DFT results

When Ti3In in P4/mmm is calculated with optB88-vdW, the density of states N(E) averaged over approximately EF ± 0.4 eV is 1.485 states/eV per atom. When the (0001) Mg4Au2Sn surface in R-3m (7.7 Å thick film) is calculated with WC (remark: doubtful: it includes the strain energy of another functional's geometry), the specific surface energy is 0.89 J m⁻². When the (010) surface of LaY2RhPd2Sn3 in Amm2 (12.9 Å film) is calculated with PET-OMat-S (machine-learned potential), the specific surface energy is 1.07 J m⁻². When the (100) surface of Mg2ZnN2 in C2/m (9.3 Å film) is calculated with MACE-MPA-0 (machine-learned potential), the specific surface energy is 1.44 J m⁻². We ran HSE06 hybrid DFT on a Fe-for-S substitution (FeS) (site 4 of 8) in AsS2 in P21 (substituted fraction x = 1/16) and found that its calculated maximum gap around the Fermi energy is 1.153 eV, its calculated highest occupied to lowest unoccupied eigenvalue gap is 1.153 eV, its net spin magnetic moment per cell is 2 Bohr magnetons and its largest single-site spin moment (m_max) is 2.692 Bohr magnetons. We ran HSE06 hybrid DFT on ordered Mg0.6Cd0.2Hg0.2Se0.2Te0.8 in P1 and found that its calculated band-gap energy is 2.13 eV. When a N-for-O substitution (N_O) (next to 2 Sc, 1 V and 1 Zn) in ScZnVO4 in Imma (substituted fraction x = 1/16) is calculated with r2SCAN+D3(BJ)-ATM, the DOS spin polarization near EF is 99.84 %, the net spin magnetic moment per cell is 7 Bohr magnetons and the largest single-site spin moment (m_max) is 1.636 Bohr magnetons. When a Sn-for-In substitution (SnIn) (9-fold site) in La5In3O in Fmmm (substituted fraction x = 1/12) is calculated with r2SCAN meta-GGA, the density of states N(E) averaged over approximately EF ± 0.4 eV is 0.845 states/eV per atom. When the (10-10) surface of YScPd in P-62m (18.3 Å film) is calculated with r2SCAN-L, the density of states N(E) averaged over approximately EF ± 0.2 eV is 1.246 states/eV per atom. We ran r2SCAN+D3(BJ) on a Si-for-Al substitution (SiAl) in TiAl2Br8 in C2/c (substituted fraction x = 1/8) (remark: doubtful: the result may have an error that comes from the set-up or the analysis) and found that its calculated maximum gap around the Fermi energy is 0.645 eV. When Rb2AgCoCl6 in P-3m1 is calculated with r2SCAN meta-GGA (remark: doubtful), the orientationally averaged effective hole mass (harmonic average) is 3.370 m0. We ran SevenNet-0 (machine-learned potential) on Ca3Ga4Al2 in C2/m and found that its lowest optical phonon frequency at Γ (imaginary shown as negative) is 56.36 cm-1.